{"formula": "BaAg₆Sn₆", "sg": "Immm, no. 71", "xc": "DFT (r2SCAN)", "hyperbolic spectral bandwidth Δ(ħω) [eV]": 0.00, "avg. Im ε_inter for λ from 800 to 2500 nm": 52}
{"formula": "AgZnNiF₆", "sg": "C2/c, no. 15", "xc": "r2SCAN+U", "Pugh ratio (K/G)": 3.04, "longitudinal sound velocity [km/s]": 4.70, "transverse acoustic velocity [km/s]": 2.25, "average sound velocity [km/s]": 2.53, "θ_D [K]": 324, "minimum lattice thermal conductivity [W/(m·K)]": 0.95}
{"formula": "NaNp2F7", "sg": "C2/m", "xc": "r2SCAN shifted to the HSE06 gap", "index of refraction at 46° to the a-axis for a wavelength of 589 nm": 1.57, "index of refraction for b-polarized light (589 nm)": 1.58, "n(589 nm) at 28° from c": 1.62}
{"formula": "BaGa₂O₄", "sg": "P6₃22, no. 182", "xc": "DFT (r2SCAN)", "DOS effective mass m_d* of the conduction band [m_e]": 0.39, "conduction band effective density of states N_c at 300 K [cm⁻³]": 6e+18, "energy separation to the next conduction band [eV]": 1.61, "effective hole mass [m_e]": 6.5, "effective hole mass for density of states calculations [m_e]": 18, "effective valence band density of states (300 K) [cm⁻³]": 2e+21}
{"formula": "Y₃SbO₇", "sg": "P-1, no. 2", "xc": "hybrid DFT (HSE06)", "theoretical bandgap [eV]": 5.05}
{"formula": "Ti₄SiN₃", "sg": "P6₃/mmc, no. 194", "xc": "DFT (r2SCAN)", "CIELAB lightness": 86, "CIELAB red-green coordinate a*": -6, "colour coordinate b*": 12, "chroma C*": 13}
{"formula": "Sr3La2PuTe6", "sg": "C2/m", "xc": "r2SCAN+rVV10", "volume per atom [Å³ per atom]": 34.8}
{"formula": "MgHfN2", "sg": "Pnma", "xc": "DFT (r2SCAN)", "hole mass along the b-axis [m_e]": 0.20, "hole effective mass along c [m_e]": 1.1, "hole eff. mass (a direction) [m_e]": 1.3}
{"formula": "Sr₂YSnO₆", "sg": "P2₁/c, no. 14", "xc": "hybrid DFT (HSE06)", "theoretical bandgap [eV]": 0.14}
{"formula": "Pa₂AmO₆", "sg": "P-3m1, no. 164", "xc": "DFT (r2SCAN)", "total magnetic moment per atom [μB per atom]": 0.00}
{"formula": "ordered In₀.₅Ga₀.₅S", "sg": "I4/mcm, no. 140", "xc": "DFT (r2SCAN)", "mean Bader charge on indium atoms [e]": 0.64, "mean Bader charge on gallium atoms [e]": 1.31, "mean Bader charge on sulfur atoms [e]": -0.97}
{"formula": "K₃Na₂TlF₆", "sg": "C2/m, no. 12", "xc": "DFT (r2SCAN)", "r²SCAN bandgap excluding SOC [eV]": 4.27}
{"formula": "LaGaGe2", "sg": "P4/mmm", "xc": "DFT (r2SCAN)", "n(Ga 4p) per atom summed over filled states": 1.7, "occupied Ga 4p band centre relative to E_F [eV]": -3.33, "n(Ge 4s) per atom summed over filled states": 1.5, "occupied Ge 4s band centre relative to E_F [eV]": -7.92, "n(Ge 4p) per atom summed over filled states": 2.5, "occupied Ge 4p band centre relative to E_F [eV]": -2.61}
{"formula": "beta-LaSc₃(BO₃)₄", "xc": "DFT (r2SCAN)", "n(B 2p) per atom summed over filled states": 1.0, "occupied B 2p band center relative to the valence band maximum [eV]": -4.50, "n(O 2p) per atom summed over filled states": 4.9, "occupied O 2p band center relative to the valence band maximum [eV]": -2.82}
{"formula": "Cu₃ScSe₃", "sg": "R-3, no. 148", "xc": "r2SCAN shifted to the HSE06 gap", "real part of the refractive index at 589 nm with the electric field perpendicular to c": 3.97, "n_c(589 nm)": 3.93}
{"formula": "NbPdAu", "sg": "Pnma, no. 62", "xc": "DFT (r2SCAN)", "density of states at the Fermi energy [per eV per atom]": 0.51}
{"formula": "Ca₂NpVO₆", "sg": "P2₁/c, no. 14", "xc": "DFT (r2SCAN)", "Np-site μ_spin magnitude (incl. SOC) [μ_B]": 1.84, "V-site μ_spin magnitude (incl. SOC) [μ_B]": 1.39, "net spin magnetisation including spin-orbit coupling [μB per formula unit]": 3.88}
{"formula": "TaNi12Ge3", "sg": "P4/mmm", "xc": "DFT (r2SCAN)", "elastic stiffness constant C11 [GPa]": 328, "elastic stiffness constant C12 [GPa]": 164, "elastic stiffness constant C13 [GPa]": 170, "elastic stiffness constant C33 [GPa]": 312, "elastic stiffness constant C44 [GPa]": 122, "elastic stiffness constant C66 [GPa]": 122}
{"formula": "Li2SiF6", "sg": "P42/mnm", "xc": "DFT (r2SCAN)", "enthalpy of formation [eV/atom]": -3.38, "expt.": "Li2SiF6 (P321): formation enthalpy = -2880 kJ/mol (298.15 K)"}
{"formula": "Ni4Rh2Zn", "sg": "C2/m", "xc": "DFT (r2SCAN)", "average volume of nickel atoms by Bader partitioning [Å^3]": 10.8, "average volume of rhodium atoms by Bader partitioning [Å^3]": 14.9, "average volume of zinc atoms by Bader partitioning [Å^3]": 10.5}
{"formula": "HoCoSn", "sg": "Pnma, no. 62", "xc": "DFT (r2SCAN)", "density of states at the Fermi energy [per eV per atom]": 0.52}
{"formula": "Ac₂CuCoO₆", "sg": "C2/m, no. 12", "xc": "r2SCAN+U", "μ_Cu [μ_B]": -0.86, "μ_Co [μ_B]": 2.75}
{"formula": "NaLiHfF₆", "sg": "P-31c, no. 163", "xc": "r2SCAN shifted to the HSE06 gap", "photon energy hν at the 1 per micron onset of direct absorption [eV]": 10.04, "theoretical offset of the absorption onset above the band gap [eV]": 0.13, "photon energy hν at the 10 per micron onset of direct absorption [eV]": 10.09, "optical absorption coefficient for vertical transitions at a wavelength of 589 nm [per μm]": 0.00, "ideal solar cell efficiency for a 0.5 μm thick absorber with direct absorption only [%]": 0.0}
{"formula": "Li₂SrNpCl₈", "sg": "P2/m, no. 10", "xc": "r2SCAN+U", "Li-site V_zz [×10²¹ V/m²]": -0.051, "η of the EFG at Li": 0.95, "Li quadrupolar coupling constant C_Q (absolute value) [MHz]": 0.049, "highest NQR transition frequency for Li [MHz]": 0.028, "Sr-site V_zz [×10²¹ V/m²]": -5.83, "η of the EFG at Sr": 0.94}